Computed values

compound & case & functional & remark & ⟨σ$_{ion}$ v⟩ for Maxwellian electrons at kT_e = 2 eV [m³/s] & ⟨σ$_{ion}$ v⟩ for Maxwellian electrons at kT_e = 3 eV [m³/s] & ⟨σ$_{ion}$ v⟩ for Maxwellian electrons at kT_e = 5 eV [m³/s] & ⟨σ$_{ion}$ v⟩ for Maxwellian electrons at kT_e = 10 eV [m³/s] \\
\hline
gaseous SiH2(NSi2H6) & name: (disilylamido)dihydridosilicon & binary-encounter-Bethe (BEB) theory on G0W0 levels//ωB97X-D3(BJ) & not checked against measurements & 5e-16 & 3.7e-15 & 2.3e-14 & 1.2e-13 \\